Computed values

The (101̄0) surface of PbCdSSe [P6₃mc, no. 186] (slab thickness = 10.7 Å) was studied in PET-OMat-S (machine-learned potential), where its surface formation energy equals 0.13 J/m².
The (100) surface of orthorhombic BiF₃ (slab thickness = 9.8 Å) was studied in PBEsol (remark: doubtful: it includes the strain energy of another functional's geometry), where its surface formation energy equals 0.51 J/m².
The (112̄0) surface of Sc₃AlN₄ [R3̄m, no. 166] (slab thickness = 6.3 Å) was studied in SCAN (remark: doubtful: it includes the strain energy of another functional's geometry), where its surface formation energy equals 2.63 J/m².
Within MACE-MPA-0 (machine-learned potential), the (001) surface of MnS₂ [Pa3̄, no. 205] (slab thickness = 5.5 Å) is found to have a surface formation energy of 0.67 J/m².
Within PBEsol, the (111) surface of TeS₃ [Im3̄m, no. 229] (slab thickness = 4.8 Å) (remark: doubtful: it includes the strain energy of another functional's geometry) is found to have a surface formation energy of 0.29 J/m².
Within r2SCAN, the (112̄0) surface of Sn₂Si₃C₂Ge₃ [R3m, no. 160] (slab thickness = 3.7 Å) (remark: doubtful: it includes the strain energy of another functional's geometry) is found to have a surface formation energy of 0.52 J/m².
The (100) surface of Cd3SSe2 [Imm2] (4.3 Å film) was studied in PBEsol (remark: doubtful: it includes the strain energy of another functional's geometry), where its surface formation energy equals 0.38 J/m².
Within SCAN, the (010) surface of InGa₂As₃ [Imm2, no. 44] (slab thickness = 18.7 Å) (remark: doubtful: it includes the strain energy of another functional's geometry) is found to have a surface formation energy of 0.68 J/m².